## ordered Sc0.125Al0.875N (space group Cm), Si_{Sc} defect, atomically ordered alloy
DD-RSH-CAM results
remark: a further charge may be stable; this method missed its lab check
highest stable defect charge state: 1 e
lowest value of q among the stable charge states: 0.00 e

## wurtzite GaN (space group P63mc), Li on Ga's site, charge 0, spin 1, about Cs symmetry, nucleus: Ga with 4 N at 1.92 to 1.96 Å, 1.96 Å from the atom with the most spin, mean of 3 alike
hybrid DFT (HSE06) results
CQ(⁶⁹Ga): 15.8 MHz
asymmetry of the EFG tensor: 0.38
∫(ρ↑ − ρ↓) dV over the atom's Voronoi cell: -0.006 electrons
integrated s spin density inside the atomic PAW sphere: -0.005 electrons
site-projected net spin of p character (PAW sphere): -0.011 electrons
integrated d spin density inside the atomic PAW sphere: 0.009 electrons

## Al(CH3CH(CH2)CH3)2F* → Al(CH3CH(CH2)CH3)F* + CH3CH(CH2)CH3* on the Al-terminated Al3Ti(110) surface
rev-vdW-DF2 results
remark: this method puts whole depositions too far uphill
ΔE_rxn (species adsorbed separately): -0.10 eV

## transition state for the gas-phase protolysis reaction Zn(CH3)2 + N2H4 → Zn(NH2NH)(CH3) + CH4, on the S = 0 spin surface
ωB97X-D3(BJ) results
magnitude of the imaginary vibrational frequency: 1542 1/cm
Zn···H separation in the additional bonding contact between the reactants: 1.86 Å
MBO of the extra Zn–H bond between the two reactants: 0.15
Hirshfeld fragment charge (first reactant): 0.07 e

## low-density a-InGaZnO4 model with ρ = 5.24 g·cm⁻³, metal with the most spin at an O vacancy holding one H (charge 0; with one electron trapped on metals)
HSE06 on r²SCAN geometries results
remark: not checked against measurements; a learned potential made the glass; this method's Ga and In couplings were 30 to 70% too small in two measured radicals; the isotropic part lacks core polarization; such forms are almost never the stable ones; some sites may ionize in a larger cell
isotropic ¹¹⁵In hyperfine coupling (mean over 8 sites where that is In): 5178 MHz
isotropic part of the ¹¹⁵In hyperfine tensor (lowest across 8 sites where the atom concerned is In): 2823 MHz
A_iso(¹¹⁵In) (max. of 8 sites where that metal is In): 7227 MHz
scatter (1σ) of the isotropic ¹¹⁵In hyperfine coupling (over 8 sites where that is In): 1560 MHz

## amorphous TiO2 with 4.1×10¹⁴ OH/cm², tetrakis(dimethylamido)hafnium adsorbed on a full inhibitor layer of aniline (bound by aniline + OH* → C6H6N* + H2O; 2.7 per nm²), less one molecule per cell,, cell footprint 1.46 nm²
transition-state theory on HSE06-D3(BJ)//r²SCAN+rVV10 results
remark: not checked against measurements; one patch of a glass that a learned potential made; with estimated vibrations
Arrhenius activation energy for molecular desorption (250 °C): 2.22 eV
log10(k_des/s⁻¹) for molecular desorption at 150 °C: -3.5
log10(k_des/s⁻¹) for molecular desorption at 250 °C: 1.6
log10(k_des/s⁻¹) for molecular desorption at 350 °C: 5.0

## C (space group Fd-3m), Al on C's site next to interstitial H, in its lowest form at each charge
DD-r²SCAN results
remark: the pair may not be bound
minimum principal component of the elastic dipole tensor, charge state -2, Fermi level at the valence band maximum (positive for expansion): 31.0 eV
middle principal elastic dipole moment at charge -2, Fermi level at VBM (sign convention: positive expands the crystal): 35.3 eV
maximum eigenvalue of the elastic dipole tensor Pij for q = -2 and EF = E_VBM (positive = expansive): 72.6 eV

## bare Cu(111), bis(ethylcyclopentadienyl)ruthenium adsorbed on a full inhibitor layer of pivalic acid (bound by tBuCOOH → C5H9O2* + ½ H2; 3.4 per nm²), less one molecule per cell,, 1.48 nm² cell
transition-state theory on optB88-vdW//r²SCAN+rVV10 results
remark: not checked against measurements; the inhibitors move aside, over an unknown barrier; with estimated vibrations
Arrhenius activation energy for molecular desorption (250 °C): 0.68 eV
log10(k_des/s⁻¹) for molecular desorption at 150 °C: 10.1
log10(k_des/s⁻¹) for molecular desorption at 250 °C: 11.7
log10(k_des/s⁻¹) for molecular desorption at 350 °C: 12.7

## diamond cubic Si (space group Fd-3m), interstitial C next to interstitial C, charge -1, spin 1/2, about Cs symmetry, nucleus: Si with 4 Si at 2.32 to 2.36 Å, 3.43 Å from the atom with the most spin, mean of 2 alike
hybrid DFT (HSE06) results
remark: the isotropic part lacks core polarization
smallest-magnitude principal value of the ²⁹Si hyperfine tensor: -25.4 MHz
intermediate-magnitude principal value of the ²⁹Si hyperfine tensor: -26.0 MHz
largest-magnitude principal value of the ²⁹Si hyperfine tensor: -37.5 MHz

## bare W(110), full inhibitor layer of trimethylamine (bound by NMe3 → C3H8N* + ½ H2), 1.48 nm² cell, 3.4 molecules per nm²
optB88-vdW//r²SCAN+rVV10 results
remark: r2SCAN+rVV10 missed its lab check on layers' densities and losses; its electronic state is in doubt
reaction energy per molecule, averaged over the layer: -0.88 eV
ΔE for re-adding the most weakly bound molecule to the layer: -0.47 eV

## 2H-WS2 (space group P63/mmc), Zn on W's site
hybrid DFT (HSE06) results
remark: a lower state may be missing
trap level Et − Ev (−/0): 0.24 eV
trap depth Ec − Et (−/0): 1.35 eV
trap level Et − Ev (2−/−): 1.09 eV
trap depth Ec − Et (2−/−): 0.50 eV

## loss of one O atom from adsorbed PF2O to the Pt(111) surface, leaving PF2* and O*
harmonic transition-state theory on rev-vdW-DF2 results
remark: this method missed its lab check on barriers
log₁₀ of the forward rate constant kf (s⁻¹) at 200 °C: -8.8
log₁₀ of the forward rate constant kf (s⁻¹) at 300 °C: -5.0
log₁₀ of the forward rate constant kf (s⁻¹) at 400 °C: -2.4
300 °C reverse rate constant per site at unit coverages, log10(k/s⁻¹): 1.9

## bulk SrF2 (space group Fm-3m), etch reaction SrF2(s) + 2 H(Me2amd)(g) → Sr(Me2amd)2(g) + 2 HF(g) (Me2amd = N,N'-dimethylacetamidinate)
HSE06-D3(BJ)//r²SCAN+rVV10 results
remark: only r2SCAN+rVV10 has a lab check's verdict
total reaction energy per atom removed: 5.31 eV

## Si(001)-(2×1):H, reaction H* + H* → H2(g) (recombinative desorption) at the two atoms of one dimer (Ge-H and Ge-H), cell cross-section 2.36 nm² parallel to the surface
ωB97M-V//r²SCAN+rVV10 with a CCSD(T) cluster correction results
remark: not checked against measurements
reaction energy including product desorption: 1.60 eV
reaction energy ΔE before by-product desorption, products adsorbed: 1.54 eV
energy of desorption of the gaseous product: 0.07 eV

## the aqueous cleavage of the Ge-N bond of Ge(OH)3-NHGe(OH)3 (a cluster model of the oxidised surface of a nitride of Ge) by HCl, 3 further explicit waters, etchant at 1 mol/L, its parts already together, associative path
r²SCAN-D4/SMD//B3LYP-D4 results
remark: this method missed its lab check
ΔG‡(25 °C, largest rise from reactants or any earlier minimum): 29.0 kJ mol⁻¹
log₁₀(k_TST/s⁻¹) per bond (25 °C, [preassociated etchant] = 1 M): 7.7

## NH3 adsorbed on Ru(0001) already carrying 5.9 N adatoms per square nanometre, 1.02 nm² of surface per periodic cell
RPBE//rev-vdW-DF2 results
remark: the same calculation in rev-vdW-DF2 missed its lab check on clean surfaces
energy of adsorption (negative = exothermic): -0.92 eV
weakening of adsorption relative to the clean surface (positive if weaker): -0.28 eV